Simulation summary

Al in #225, interstitial-substitutional O-P pair (P on the Al site), 108-site supercell, 2.70 Å apart, sharing no host neighbours, O beside 3 Al by RPBE on rescaled r2SCAN geometries (remark: not checked against measurements; takes r2SCAN's k-mesh correction, which is too large for this functional) -> binding energy (positive if they attract) -0.170 eV
lone Zr atom on a substrate-free h-BN monolayer having a divacancy by RPBE on r2SCAN+rVV10 geometries (remark: the same calculation in r2SCAN+rVV10 missed its lab check) -> binding energy (at its deepest site, against the free atom, positive if bound) 8.50 eV, energy relative to an adatom on the pristine sheet (at its deepest site) -8.04 eV
one Au atom on free-standing monolayer 1H-MoS2 with one Mo vacancy by r2SCAN+rVV10 (remark: this method missed its lab check) -> binding energy (at its deepest site, against the free atom, positive if bound) 4.27 eV, energy relative to the free atom (at the transition state for passing through) -4.02 eV, energy relative to bulk Au (at its deepest site) -0.45 eV, energy relative to bulk Au (at the transition state for passing through) -0.20 eV, energy relative to an adatom on the pristine sheet (at its deepest site) -3.22 eV, energy relative to an adatom on the pristine sheet (at the transition state for passing through) -2.98 eV
one W atom on a free-standing pristine MoS2 monolayer with the trigonal prismatic 1H structure by HSE06+rVV10 on r2SCAN+rVV10 geometries (remark: the same calculation in r2SCAN+rVV10 missed its lab check; a lower state that displaces an atom of the sheet isn't counted) -> binding energy (at its deepest site, against the free atom, positive if bound) 3.54 eV
isolated Cr atom on free-standing monolayer 1H-MoS2 with one Re-for-Mo substitution by rev-vdW-DF2 on r2SCAN+rVV10 geometries (remark: the same calculation in r2SCAN+rVV10 missed its lab check) -> binding energy (at its deepest site, against the free atom, positive if bound) 1.50 eV, energy relative to an adatom on the pristine sheet (at its deepest site) -0.12 eV
Ag in #225, Cu_Ag–In_Ag defect pair, 108-site supercell, 2.87 Å apart, on lattice sites 2.90 Å apart, sharing 4 host neighbours by PBEsol on rescaled r2SCAN geometries (remark: the same calculation in r2SCAN missed its lab check on indium's pairs in Cu and Ag) -> binding energy (positive if they attract) 0.022 eV
one Ir adatom on free-standing graphene with an alternating N,O rim-substituted divacancy (4 substituted sites) by RPBE on r2SCAN+rVV10 geometries (remark: the same calculation in r2SCAN+rVV10 missed its lab check) -> binding energy (at its deepest site, against the free atom, positive if bound) 3.19 eV, energy relative to an adatom on the pristine sheet (at its deepest site) -2.54 eV
one Li atom on free-standing monolayer 1H-MoS2 with Nb in place of one Mo by RPBE on r2SCAN+rVV10 geometries (remark: the same calculation in r2SCAN+rVV10 missed its lab check) -> binding energy (at its deepest site, against the free atom, positive if bound) 3.38 eV, energy relative to the free atom (at the transition state for passing through) 2.18 eV, energy relative to an adatom on the pristine sheet (at its deepest site) -1.97 eV, energy relative to an adatom on the pristine sheet (at the transition state for passing through) 3.59 eV
one Na adatom on free-standing graphene with an alternating N,O rim-substituted divacancy (4 substituted sites) by r2SCAN+rVV10 (remark: this method missed its lab check) -> binding energy (at its deepest site, against the free atom, positive if bound) 2.73 eV, energy relative to the free atom (at the transition state for passing through) -1.65 eV, energy relative to bulk Na (at its deepest site) -1.60 eV, energy relative to bulk Na (at the transition state for passing through) -0.52 eV, energy relative to an adatom on the pristine sheet (at its deepest site) -1.81 eV, energy relative to an adatom on the pristine sheet (at the transition state for passing through) -0.72 eV
one Ag atom on free-standing monolayer 1H-WSe2 with two neighbouring empty Se columns by rev-vdW-DF2 on r2SCAN+rVV10 geometries (remark: the same calculation in r2SCAN+rVV10 missed its lab check) -> binding energy (at its deepest site, against the free atom, positive if bound) 2.26 eV, energy relative to the free atom (at the transition state for passing through) -0.16 eV, energy relative to an adatom on the pristine sheet (at its deepest site) -1.68 eV, energy relative to an adatom on the pristine sheet (at the transition state for passing through) 0.42 eV
lone Ag atom on a free-standing graphene sheet with a 555777-type double vacancy by RPBE on r2SCAN+rVV10 geometries (remark: the same calculation in r2SCAN+rVV10 missed its lab check) -> binding energy (at its deepest site, against the free atom, positive if bound) 0.32 eV, energy relative to the free atom (at the transition state for passing through) 6.03 eV, energy relative to an adatom on the pristine sheet (at its deepest site) -0.56 eV, energy relative to an adatom on the pristine sheet (at the transition state for passing through) 5.79 eV
Cu in Fm-3m, In-Pt pair (In on Cu's site and Pt on Cu's site), 108-site supercell, 2.66 Å apart, on lattice sites 2.53 Å apart, sharing 4 host neighbours by PBEsol on rescaled r2SCAN geometries (remark: the same calculation in r2SCAN missed its lab check on indium's pairs in Cu and Ag) -> binding energy (positive if they attract) 0.028 eV
Sb single atom on defective free-standing 1H-MoS2 monolayer with a four-atom vacancy (1 Mo + 3 neighbouring S) cut from the upper side by rev-vdW-DF2 on r2SCAN+rVV10 geometries (remark: the same calculation in r2SCAN+rVV10 missed its lab check) -> binding energy (at its deepest site, against the free atom, positive if bound) 2.79 eV, energy relative to the free atom (at the transition state for passing through) -1.65 eV, energy relative to an adatom on the pristine sheet (at its deepest site) -2.30 eV, energy relative to an adatom on the pristine sheet (at the transition state for passing through) -1.16 eV
Nb (single atom) / pristine free-standing graphene by RPBE on r2SCAN+rVV10 geometries (remark: the same calculation in r2SCAN+rVV10 missed its lab check) -> binding energy (at its deepest site, against the free atom, positive if bound) 0.73 eV, energy relative to the free atom (at the transition state for passing through) 5.43 eV
single Li atom on free-standing ML 1T-SnS2 with a top-bottom S vacancy pair at the shortest possible separation by rev-vdW-DF2 on r2SCAN+rVV10 geometries (remark: the same calculation in r2SCAN+rVV10 missed its lab check) -> binding energy (at its deepest site, against the free atom, positive if bound) 2.80 eV, energy relative to the free atom (at the transition state for passing through) -1.46 eV, energy relative to an adatom on the pristine sheet (at its deepest site) 0.01 eV, energy relative to an adatom on the pristine sheet (at the transition state for passing through) 1.36 eV
single Au atom on freestanding h-BN monolayer with a 21.8° tilt grain boundary of pentagon-heptagon (5-7) pairs containing B-B bonds by RPBE on r2SCAN+rVV10 geometries (remark: the same calculation in r2SCAN+rVV10 missed its lab check) -> binding energy (at its deepest site, against the free atom, positive if bound) 0.81 eV, energy relative to the free atom (at the transition state for passing through) 3.75 eV, energy relative to an adatom on the pristine sheet (at its deepest site) -1.00 eV, energy relative to an adatom on the pristine sheet (at the transition state for passing through) 3.56 eV
one Rh atom on a free-standing pristine MoS2 monolayer with the trigonal prismatic 1H structure by RPBE on r2SCAN+rVV10 geometries (remark: the same calculation in r2SCAN+rVV10 missed its lab check) -> binding energy (at its deepest site, against the free atom, positive if bound) 2.35 eV, energy relative to the free atom (at the transition state for passing through) 2.08 eV
one W atom on free-standing monolayer 1H-WSe2 with one W vacancy by RPBE on r2SCAN+rVV10 geometries (remark: the same calculation in r2SCAN+rVV10 missed its lab check) -> binding energy (at its deepest site, against the free atom, positive if bound) 12.79 eV, energy relative to an adatom on the pristine sheet (at its deepest site) -12.21 eV
isolated Pd atom on substrate-free 1H-MoS2 single layer with a through-thickness S divacancy, one S atom missing from each face at the same lateral site by HSE06+rVV10 on r2SCAN+rVV10 geometries (remark: the same calculation in r2SCAN+rVV10 missed its lab check) -> binding energy (at its deepest site, against the free atom, positive if bound) 3.93 eV, energy relative to the free atom (at the transition state for passing through) -0.10 eV, energy relative to an adatom on the pristine sheet (at its deepest site) -1.78 eV, energy relative to an adatom on the pristine sheet (at the transition state for passing through) 2.06 eV
isolated Ni atom on substrate-free 1H-TaS2 single layer with a through-thickness S divacancy, one S atom missing from each face at the same lateral site by rev-vdW-DF2 (remark: the same calculation in r2SCAN+rVV10 missed its lab check) -> binding energy (at its deepest site, against the free atom, positive if bound) 5.07 eV, energy relative to the free atom (at the transition state for passing through) -4.22 eV, energy relative to bulk Ni (at its deepest site) -0.19 eV, energy relative to bulk Ni (at the transition state for passing through) 0.66 eV, energy relative to an adatom on the pristine sheet (at its deepest site) -0.76 eV, energy relative to an adatom on the pristine sheet (at the transition state for passing through) 0.08 eV
one Sb atom on free-standing monolayer 1H-MoSe2 with one Se vacancy in the upper face by r2SCAN+rVV10 (remark: this method missed its lab check) -> binding energy (at its deepest site, against the free atom, positive if bound) 3.49 eV, energy relative to the free atom (at the transition state for passing through) 3.21 eV, energy relative to bulk Sb (at its deepest site) -0.70 eV, energy relative to bulk Sb (at the transition state for passing through) 6.00 eV, energy relative to an adatom on the pristine sheet (at its deepest site) -3.21 eV, energy relative to an adatom on the pristine sheet (at the transition state for passing through) 3.49 eV
one Ti atom on free-standing monolayer 1H-MoS2 with a vacancy of one Mo and three of its S neighbours (cut from the upper face) by HSE06+rVV10 on r2SCAN+rVV10 geometries (remark: the same calculation in r2SCAN+rVV10 missed its lab check) -> binding energy (at its deepest site, against the free atom, positive if bound) 6.88 eV, energy relative to an adatom on the pristine sheet (at its deepest site) -4.66 eV
one Sr atom on free-standing monolayer 1H-MoS2 with a vacancy of one Mo and three of its S neighbours (cut from the upper face) by r2SCAN+rVV10 (remark: this method missed its lab check) -> binding energy (at its deepest site, against the free atom, positive if bound) 4.49 eV, energy relative to the free atom (at the transition state for passing through) -2.30 eV, energy relative to bulk Sr (at its deepest site) -2.51 eV, energy relative to bulk Sr (at the transition state for passing through) -0.32 eV, energy relative to an adatom on the pristine sheet (at its deepest site) -2.76 eV, energy relative to an adatom on the pristine sheet (at the transition state for passing through) -0.57 eV
lone copper adatom on suspended monolayer 1H-MoTe2 with a molybdenum monovacancy by rev-vdW-DF2 on r2SCAN+rVV10 geometries (remark: the same calculation in r2SCAN+rVV10 missed its lab check) -> binding energy (at its deepest site, against the free atom, positive if bound) 4.11 eV, energy relative to an adatom on the pristine sheet (at its deepest site) -2.80 eV
one Mo atom on free-standing monolayer GaS with one S vacancy in the upper face by HSE06+rVV10 on r2SCAN+rVV10 geometries (remark: the same calculation in r2SCAN+rVV10 missed its lab check) -> binding energy (at its deepest site, against the free atom, positive if bound) 4.77 eV, energy relative to the free atom (at the transition state for passing through) -0.45 eV, energy relative to an adatom on the pristine sheet (at its deepest site) -4.19 eV, energy relative to an adatom on the pristine sheet (at the transition state for passing through) 0.13 eV
single Pt atom on free-standing ML 1T-TiS2 with a top-bottom S vacancy pair at the shortest possible separation by rev-vdW-DF2 on r2SCAN+rVV10 geometries (remark: the same calculation in r2SCAN+rVV10 missed its lab check; the empty opening is metastable) -> binding energy (at its deepest site, against the free atom, positive if bound) 5.64 eV, energy relative to the free atom (at the transition state for passing through) -4.82 eV, energy relative to an adatom on the pristine sheet (at its deepest site) -0.98 eV, energy relative to an adatom on the pristine sheet (at the transition state for passing through) -0.16 eV
one K atom on a free-standing pristine WSe2 monolayer with the trigonal prismatic 1H structure by RPBE on r2SCAN+rVV10 geometries (remark: the same calculation in r2SCAN+rVV10 missed its lab check) -> binding energy (at its deepest site, against the free atom, positive if bound) 0.46 eV, energy relative to the free atom (at the transition state for passing through) 8.31 eV
one Br atom + free-standing SV graphene (one C vacancy) by RPBE-D3(0) on r2SCAN+rVV10 geometries (remark: barely checked against measurements) -> binding energy (at its deepest site, against the free atom, positive if bound) 2.59 eV, energy relative to ½ Br2 (at its deepest site) -1.47 eV
Ir in #225, H-O pair, with H interstitial and O substituting off-center for Ir,, 108-site supercell, 2.13 Å apart, sharing no host neighbours, H beside 2 Ir, O beside 3 Ir by PBEsol on rescaled r2SCAN geometries (remark: not checked against measurements; may include binding to the vacancy beside O) -> binding energy (positive if they attract) 0.746 eV
one Al atom on free-standing graphene with a single C vacancy, at 6% biaxial tension by r2SCAN+rVV10 (remark: this method missed its lab check) -> binding energy (at its deepest site, against the free atom, positive if bound) 7.95 eV, energy relative to bulk Al (at its deepest site) -4.22 eV, energy relative to an adatom on the pristine sheet (at its deepest site) -6.42 eV
Ti adatom on suspended graphene with a double vacancy in which 4 of the edge carbons are substituted by O by HSE06+rVV10 on r2SCAN+rVV10 geometries (remark: the same calculation in r2SCAN+rVV10 missed its lab check; a lower state that displaces an atom of the sheet isn't counted) -> binding energy (at its deepest site, against the free atom, positive if bound) 3.65 eV, energy relative to an adatom on the pristine sheet (at its deepest site) -2.31 eV
Au single atom + V_S(top) in free-standing 1T-ZrS2 monolayer by rev-vdW-DF2 on r2SCAN+rVV10 geometries (remark: the same calculation in r2SCAN+rVV10 missed its lab check) -> binding energy (at its deepest site, against the free atom, positive if bound) 3.93 eV, energy relative to the free atom (at the transition state for passing through) -1.21 eV, energy relative to an adatom on the pristine sheet (at its deepest site) -2.39 eV, energy relative to an adatom on the pristine sheet (at the transition state for passing through) 0.33 eV